First-principles data

Ir<sub>10</sub>NiAg [I4/mmm, no. 139] was studied in HSE, where its electronic density of states near the Fermi level (within about 0.4 eV) equals 0.696 states/eV per atom.

Within GGA-PBEsol, W<sub>2</sub>SeO<sub>5</sub> [I4/mmm, no. 139] is found to have an electronic density of states near the Fermi level (within about 0.4 eV) of 0.410 states/eV per atom, a Voigt–Reuss–Hill shear modulus of 88.61 GPa, a VRH-averaged elastic modulus E of 231.6 GPa, a maximum zone-centre phonon frequency ω<sub>max</sub> of the modelled cell of 884.5 cm^-1, a Poisson's ratio (Voigt–Reuss–Hill average) of 0.307 and a longitudinal sound velocity v<sub>l</sub> (polycrystalline) of 6.740 km s⁻¹.

Within GGA-PBEsol, Pd<sub>4</sub>Al<sub>7</sub>In [P-43m, no. 215] is found to have an electronic density of states near the Fermi level (within about 0.4 eV) of 0.399 states/eV per atom, a maximum zone-centre phonon frequency ω<sub>max</sub> of the modelled cell of 305.6 cm^-1 and an enthalpy of mixing ΔH<sub>mix</sub> from the Fm-3m end members PdAl<sub>2</sub> and PdIn<sub>2</sub> of 19.89 meV/atom.

Within r2SCAN+rVV10, FePtNi10 [C2/m] is found to have an electronic density of states near the Fermi level (within about 0.4 eV) of 0.946 states/eV per atom, a spin polarization ratio near the Fermi energy of -69.60 %, a maximum atom-resolved spin moment of 3.235 μB and an enthalpy of mixing ΔH<sub>mix</sub> from the Cmmm end members FeNi<sub>5</sub> and PtNi<sub>5</sub> of 8.626 meV/atom.

Within PBEsol+SOC, Pt<sub>8</sub>B<sub>3</sub>C [P4/mmm, no. 123] is found to have an electronic density of states near the Fermi level (within about 0.4 eV) of 0.344 states/eV per atom.

Y<sub>6</sub>BiO<sub>12</sub> [R-3, no. 148] (-1.5% isotropic strain within the (11-20) plane) was studied in r²SCAN, where its electronic density of states near the Fermi level (within about 0.4 eV) equals 0.553 states/eV per atom, its strain energy E<sub>s</sub> equals 4.889 meV/atom and its mean in-plane stress (negative in compression) equals -3.851 GPa.

Within GGA-PBEsol, Pt<sub>10</sub>SnGe [P-1, no. 2] is found to have an electronic density of states near the Fermi level (within about 0.4 eV) of 0.806 states/eV per atom, a Voigt–Reuss–Hill shear modulus of 37.39 GPa, a VRH-averaged elastic modulus E of 106.7 GPa, a Poisson's ratio (Voigt–Reuss–Hill average) of 0.427, a longitudinal sound velocity v<sub>l</sub> (polycrystalline) of 3.905 km s⁻¹ and a transverse sound velocity v<sub>t</sub> of the polycrystalline aggregate of 1.393 km s⁻¹.

NbSi<sub>2</sub> [P2<sub>1</sub>/m, no. 11] was studied in HSE, where its electronic density of states near the Fermi level (within about 0.4 eV) equals 0.303 states/eV per atom.